Simulation summary

We ran LAK on r2SCAN geometries on a Zn atom (bonded to 4 O; 2.14 Å from the defect) at an O vacancy (charge +2; the missing O was bonded to 1 Ga and 2 Zn; nearest metals Ga at 1.8 Å, Zn at 2.1 Å, Zn at 2.5 Å, Zn at 3.2 Å and Zn at 3.6 Å) in amorphous Ga-Zn-O with Ga:Zn = 1:5 (remark: such values missed their lab check; a learned potential made the glass) and found that its ⁶⁷Zn quadrupolar coupling constant C_Q is 39.2 MHz.
When a Zn atom (bonded to 4 O at 1.94 to 2.02 Å) in amorphous In-Zn oxide (In:Zn = 1:1) (defect-free, quenched sample 7) is calculated with r²SCAN (remark: such values missed their lab check; a learned potential made the glass), the ⁶⁷Zn quadrupolar coupling constant C_Q is 27.7 MHz and the electric-field-gradient (EFG) asymmetry η is 0.48.
When a Zn atom (bonded to 4 O; 2.50 Å from the defect) at interstitial H (charge +1; as a hydroxyl; nearest metals Zn at 2.2 Å, Zn at 2.5 Å, In at 2.7 Å, In at 2.8 Å and Zn at 2.8 Å) in amorphous In-Zn oxide (In:Zn = 1:3) is calculated with HSE06 on r2SCAN geometries (remark: such values missed their lab check; a learned potential made the glass), the ⁶⁷Zn quadrupolar coupling constant C_Q is 19.7 MHz.
When a Zn atom (bonded to 4 O at 1.91 to 2.06 Å) in amorphous Ga-Zn-O with Ga:Zn = 1:2 (defect-free, quenched sample 6) is calculated with HSE06 on r2SCAN geometries (remark: such values missed their lab check; a learned potential made the glass), the ⁶⁷Zn quadrupolar coupling constant C_Q is 22.6 MHz.
When a Zn atom (bonded to 4 O; 3.70 Å from the defect) at an O vacancy (charge +2; the missing O was bonded to 1 Ga and 2 Zn; nearest metals Zn at 2.2 Å, Ga at 2.7 Å, Zn at 2.8 Å, Zn at 3.0 Å and Ga at 3.5 Å) in a-InGaZnO$_{4}$ cooled at a rate of 3 × 10¹² K/s is calculated with LAK on r2SCAN geometries (remark: such values missed their lab check; a learned potential made the glass; includes a lasting rearrangement of the glass), the ⁶⁷Zn quadrupolar coupling constant C_Q is 30.5 MHz.
We ran r²SCAN on a Zn atom (with a share of the trapped electrons; neighbours O at 1.93, 2.08 and 2.11 Å; nearest metal Ga at 2.39 Å; 1.62 Å from the defect) at an O vacancy with one H 2.4 Å away (charge -1; as H on metal; the missing O was bonded to 1 Ga and 2 Zn; the metals nearest to the vacant site are Ga at 1.4 Å, Zn at 1.6 Å, Zn at 1.7 Å, Ga at 3.3 Å and Ga at 3.4 Å) in amorphous Ga-Zn-O with Ga:Zn = 1:1 (remark: such values missed their lab check; a learned potential made the glass; metals trap two of the electrons) and found that its ⁶⁷Zn quadrupolar coupling constant C_Q is -27.4 MHz and its electric-field-gradient (EFG) asymmetry η is 0.32.
When a Zn atom (bonded to 4 O and 1 H; to 4 O without the defect; 1.90 Å from the defect) at interstitial H (charge -1; as H on metal; nearest metals In at 1.8 Å, Zn at 1.9 Å, Ga at 2.7 Å, Zn at 2.8 Å and In at 3.6 Å) in a-InGaZnO (In:Ga:Zn = 2:1:2) is calculated with LAK on r2SCAN geometries (remark: such values missed their lab check; a learned potential made the glass; usually not the lowest form at this charge; includes a lasting rearrangement of the glass), the ⁶⁷Zn quadrupolar coupling constant C_Q is 29.0 MHz.
We ran HSE06 on r2SCAN geometries on a Zn atom (bonded to 4 O; 2.83 Å from the defect) at interstitial H (charge +1; as a hydroxyl; nearest metals Zn at 2.4 Å, Zn at 2.5 Å, Zn at 2.7 Å, Zn at 2.8 Å and Ga at 3.1 Å) in a-InGaZnO (In:Ga:Zn = 3:1:2) (remark: such values missed their lab check; a learned potential made the glass) and found that its ⁶⁷Zn quadrupolar coupling constant C_Q is -14.6 MHz.
When a Zn atom (bonded to 4 O at 1.92 to 2.02 Å) in a-InGaZnO (In:Ga:Zn = 1:3:6) (defect-free, quenched sample 5) is calculated with r²SCAN (remark: such values missed their lab check; a learned potential made the glass), the ⁶⁷Zn quadrupolar coupling constant C_Q is 23.7 MHz and the electric-field-gradient (EFG) asymmetry η is 0.28.
When a Zn atom (bonded to 4 O; 3.11 Å from the defect) at interstitial H (charge -1; as H on metal; nearest metals Zn at 1.7 Å, Zn at 1.9 Å, Zn at 2.5 Å, Zn at 2.8 Å and Zn at 3.1 Å) in a-InGaZnO (In:Ga:Zn = 2:1:3) is calculated with LAK on r2SCAN geometries (remark: such values missed their lab check; a learned potential made the glass; usually not the lowest form at this charge; includes a lasting rearrangement of the glass), the ⁶⁷Zn quadrupolar coupling constant C_Q is -19.9 MHz.
When a Zn atom (bonded to 4 O; 3.36 Å from the defect) at an O vacancy with one H 2.0 Å away (charge -1; as H on metal; the missing O was bonded to 1 In, 1 Ga and 1 Zn; the metals nearest to the vacant site are Zn at 1.6 Å, Ga at 1.7 Å, In at 2.3 Å, Zn at 3.4 Å and In at 3.4 Å) in a-InGaZnO (In:Ga:Zn = 5:1:6) is calculated with r²SCAN (remark: such values missed their lab check; a learned potential made the glass; it may ionize in a larger cell; metals trap two of the electrons, and in HSE06 such forms are almost never as stable as charge +1), the ⁶⁷Zn quadrupolar coupling constant C_Q is 41.0 MHz and the electric-field-gradient (EFG) asymmetry η is 0.63.
We ran r²SCAN on a Zn atom (bonded to 4 O; 3.70 Å from the defect) at interstitial H (charge -1; as a hydroxyl; nearest metals Zn at 2.5 Å, Zn at 2.5 Å, Zn at 2.6 Å, Zn at 2.7 Å and In at 2.9 Å) in amorphous In-Zn-O with In:Zn = 1:5 (remark: such values missed their lab check; a learned potential made the glass; it may ionize in a larger cell; metals trap two of the electrons, and in HSE06 such forms are almost never as stable as charge +1; includes a lasting rearrangement of the glass) and found that its ⁶⁷Zn quadrupolar coupling constant C_Q is -23.2 MHz and its electric-field-gradient (EFG) asymmetry η is 0.53.
When a Zn atom (bonded to 4 O; to 5 O without the defect; 3.95 Å from the defect) at an O vacancy holding one H (charge -1; as H on metal; the missing O was bonded to 2 In and 2 Zn; nearest metals Zn at 1.9 Å, In at 2.1 Å, Zn at 2.4 Å, In at 2.5 Å and Zn at 2.9 Å) in amorphous In-Zn-O with In:Zn = 1:2 is calculated with LAK on r2SCAN geometries (remark: such values missed their lab check; a learned potential made the glass; it may ionize in a larger cell; metals trap two of the electrons, and in HSE06 such forms are almost never as stable as charge +1; includes a lasting rearrangement of the glass), the ⁶⁷Zn quadrupolar coupling constant C_Q is 22.3 MHz.
When a Zn atom (bonded to 4 O at 1.91 to 2.01 Å) in a-InGaZnO (In:Ga:Zn = 3:1:1) (defect-free, quenched sample 6) is calculated with r²SCAN (remark: such values missed their lab check; a learned potential made the glass), the ⁶⁷Zn quadrupolar coupling constant C_Q is 16.7 MHz and the electric-field-gradient (EFG) asymmetry η is 0.82.
When a Zn atom (bonded to 4 O; 3.86 Å from the defect) at an O vacancy (charge +2; the missing O was bonded to 1 In, 1 Ga and 2 Zn; nearest metals Zn at 2.1 Å, Zn at 2.3 Å, Ga at 2.3 Å, In at 2.6 Å and Ga at 2.9 Å) in a-InGaZnO (In:Ga:Zn = 1:1:4) is calculated with r²SCAN (remark: such values missed their lab check; a learned potential made the glass), the ⁶⁷Zn quadrupolar coupling constant C_Q is 13.1 MHz and the electric-field-gradient (EFG) asymmetry η is 0.21.
We ran r²SCAN on a Zn atom (bonded to 4 O; 2.66 Å from the defect) at interstitial H (charge -1; as a hydroxyl; nearest metals Zn at 2.6 Å, Zn at 2.7 Å, Ga at 2.7 Å, In at 2.8 Å and Ga at 2.9 Å) in a-InGaZnO (In:Ga:Zn = 1:3:2) (remark: such values missed their lab check; a learned potential made the glass; metals trap two of the electrons, and in HSE06 such forms are almost never as stable as charge +1) and found that its ⁶⁷Zn quadrupolar coupling constant C_Q is 19.7 MHz and its electric-field-gradient (EFG) asymmetry η is 0.76.
When a Zn atom (bonded to 5 O; to 4 O without the defect; 3.96 Å from the defect) at an O vacancy (charge +2; the missing O was bonded to 3 In; nearest metals In at 2.3 Å, In at 2.5 Å, In at 2.8 Å, In at 3.0 Å and In at 3.1 Å) in amorphous In-Ga-Zn oxide (In:Ga:Zn = 4:1:1) is calculated with LAK on r2SCAN geometries (remark: such values missed their lab check; a learned potential made the glass), the ⁶⁷Zn quadrupolar coupling constant C_Q is 17.8 MHz.
When a Zn atom (bonded to 4 O; 2.95 Å from the defect) at an O vacancy (charge +2; the missing O was bonded to 2 In and 2 Zn; nearest metals Zn at 2.3 Å, In at 2.3 Å, In at 2.4 Å, Zn at 2.9 Å and Zn at 3.2 Å) in a-InGaZnO (In:Ga:Zn = 1:1:2) is calculated with r²SCAN (remark: such values missed their lab check; a learned potential made the glass; includes a lasting rearrangement of the glass), the ⁶⁷Zn quadrupolar coupling constant C_Q is -31.1 MHz and the electric-field-gradient (EFG) asymmetry η is 0.83.
We ran r²SCAN on a Zn atom (bonded to 3 O at 1.89 to 1.94 Å) in amorphous In-Zn oxide (In:Zn = 2:1) (defect-free, quenched sample 3) (remark: such values missed their lab check; a learned potential made the glass) and found that its ⁶⁷Zn quadrupolar coupling constant C_Q is 50.8 MHz and its electric-field-gradient (EFG) asymmetry η is 0.06.
When a Zn atom (neighbours O at 1.91, 1.97 and 2.01 Å; H at 1.71 Å; nearest metal Zn at 2.71 Å; 1.71 Å from the defect) at an O vacancy holding one H (charge +1; as H on metal; the missing O was bonded to 1 In, 1 Ga and 2 Zn; nearest metals Zn at 1.9 Å, Zn at 1.9 Å, In at 2.2 Å, Ga at 2.5 Å and Ga at 3.6 Å) in a-InGaZnO (In:Ga:Zn = 1:4:1) is calculated with LAK on r2SCAN geometries (remark: such values missed their lab check; a learned potential made the glass; the sign means little, as η is near 1), the ⁶⁷Zn quadrupolar coupling constant C_Q is -17.4 MHz and the electric-field-gradient (EFG) asymmetry η is 0.90.
We ran r²SCAN on a Zn atom (bonded to 4 O at 1.92 to 1.96 Å) in amorphous Ga-Zn oxide (Ga:Zn = 2:1) (defect-free, quenched sample 5) (remark: such values missed their lab check; a learned potential made the glass) and found that its ⁶⁷Zn quadrupolar coupling constant C_Q is -6.5 MHz and its electric-field-gradient (EFG) asymmetry η is 0.48.